Calculations on a neutral Y antisite on the W site in WCoYNaO₆ [P2₁] (40-atom cell) with r²SCAN yield a net spin magnetization integrated over the cell of 15 μB and a largest single-site spin moment (m_max) of 2.940 μB.

Calculations on P substituting for O (site 1 of 4) in NbTaLa₂O₈ [P2] (12.5% P) with r²SCAN yield a net spin magnetization integrated over the cell of 1 μB and a largest single-site spin moment (m_max) of 0.302 μB.

With r²SCAN, we obtain for a neutral Zn vacancy (site 4 of 7) in CdZn7S6Se2 [P3m1] (48-atom cell) (remark: doubtful: the moment doesn't fit the electron count, so bands are partly filled on this k-mesh) a net spin magnetization integrated over the cell of 0.750 μB and a largest single-site spin moment (m_max) of 0.105 μB.

With LDA+U, we obtain for Fe substituting for vanadium in V₂UO₆ [P3̄1m] (1 in 6) a net spin magnetization integrated over the cell of 13.9 μB and a largest single-site spin moment (m_max) of 3.414 μB.

With r2SCAN+D3(BJ), we obtain for K substituting for Sr in strontium orthostannate [P4₂/ncm] (1 in 8) a net spin magnetization integrated over the cell of 1 μB and a largest single-site spin moment (m_max) of 0.188 μB.

Calculations on a neutral Al-on-S antisite (site 3 of 3) in Al2S3 [C2/m] (60-atom cell) with LDA (remark: doubtful) yield a net spin magnetization integrated over the cell of 0.000 μB and a largest single-site spin moment (m_max) of 0.000 μB.

With HSE, we obtain for Al substituting for Si (5-fold site) in Fe₄ZrCaSi₄ [P4/mmm] (1 in 16) (remark: doubtful) a net spin magnetization integrated over the cell of 19.56 μB.

With LDA, we obtain for a neutral Se antisite on the Ga site (site 4 of 4) in ordered GaSe₀.₇₅S₀.₂₅ [C2/m] (32-atom cell) a net spin magnetization integrated over the cell of 1 μB and a largest single-site spin moment (m_max) of 0.254 μB.